Calculated properties

r²SCAN run on YSc4S4 [C2/m] finished: lightness (L*) = 83, CIELAB a* = 0.00, CIE b* = 12, chroma (C*ab) = 12
r²SCAN run on La3PdPt2 [R-3c] finished: lightness (L*) = 71, CIELAB a* = 6, CIE b* = 10, chroma (C*ab) = 11
r²SCAN run on Y3Mg3Pt2Ga [P-62m] finished: lightness (L*) = 81, CIELAB a* = -3, CIE b* = 4, chroma (C*ab) = 5
r²SCAN run on Nb6WIr [Amm2] finished: lightness (L*) = 84, CIELAB a* = 0.00, CIE b* = 5, chroma (C*ab) = 5
r²SCAN run on Ca5PdGa2 [I4/mcm] finished: lightness (L*) = 82, CIELAB a* = 0.00, CIE b* = 2, chroma (C*ab) = 2
r²SCAN run on Sc12Cu6Sn [Im-3] finished: lightness (L*) = 81, CIELAB a* = -4, CIE b* = 10, chroma (C*ab) = 11
r²SCAN run on ErCo4B [P6/mmm] finished: lightness (L*) = 81, CIELAB a* = 1, CIE b* = 5, chroma (C*ab) = 5
r²SCAN run on ScTaFeCo [F-43m] finished: lightness (L*) = 78, CIELAB a* = 0.00, CIE b* = 0.00, chroma (C*ab) = 0.00
r²SCAN+rVV10 run on Sr8P5Se [I-4] finished: lightness (L*) = 56, CIELAB a* = 0.00, CIE b* = -15, chroma (C*ab) = 15
r²SCAN run on Ru2MnSi [P4/mmm] finished: lightness (L*) = 76, CIELAB a* = 1, CIE b* = 2, chroma (C*ab) = 2
r²SCAN+rVV10 run on Cu2At3 [Imm2] finished: lightness (L*) = 37, CIELAB a* = 2, CIE b* = -15, chroma (C*ab) = 15
r²SCAN run on La4ScZn [P4/mmm] finished: lightness (L*) = 85, CIELAB a* = -1, CIE b* = 2, chroma (C*ab) = 2
r²SCAN run on In3GeO6 [Cmc21] finished: lightness (L*) = 15, CIELAB a* = 15, CIE b* = -18, chroma (C*ab) = 23
r²SCAN run on La8PtCu2 [C2/m] finished: lightness (L*) = 86, CIELAB a* = -3, CIE b* = 6, chroma (C*ab) = 7
r²SCAN+U run on FeRh2O6 [P-31m] finished: lightness (L*) = 60, CIELAB a* = 1, CIE b* = 4, chroma (C*ab) = 4
r²SCAN run on Zr6Pd16Al7 [Fm-3m] finished: lightness (L*) = 80, CIELAB a* = 0.00, CIE b* = 1, chroma (C*ab) = 1